* α-magnesium chloride (#166): GGA-PBE (remark: doubtful: it includes the strain energy of another functional's geometry) energy relative to the octahedral (1T) structure -0.470 meV/atom
* HfS2 (P63/mmc): DFT-LDA (remark: doubtful: it includes the strain energy of another functional's geometry) energy relative to the octahedral (1T) structure 213.0 meV/atom
* 4H-tin disulfide: DFT-LDA energy relative to the octahedral (1T) structure 0.390 meV/atom
* 2H-chromium diselenide: rev-vdW-DF2 energy relative to the octahedral (1T) structure -45.45 meV/atom
* HfSe2 (P63/mmc): SCAN (remark: doubtful: it includes the strain energy of another functional's geometry) energy relative to the octahedral (1T) structure 191.7 meV/atom
* tin diselenide (SnSe$_2$) (#205): GGA-PBEsol (remark: doubtful: it includes the strain energy of another functional's geometry) energy relative to the octahedral (1T) structure 204.8 meV/atom
* CrTe2 (Pa-3): DFT-LDA (remark: doubtful: it includes the strain energy of another functional's geometry) energy relative to the octahedral (1T) structure 35.61 meV/atom
* platinum diselenide (PtSe$_2$) (#205): r2SCAN+rVV10 (remark: doubtful: it includes the strain energy of another functional's geometry) energy relative to the octahedral (1T) structure 208.4 meV/atom
* zirconium ditelluride (ZrTe$_2$) (#205): SevenNet-0 (machine-learned potential) (remark: doubtful: it includes the strain energy of another functional's geometry) energy relative to the octahedral (1T) structure 210.7 meV/atom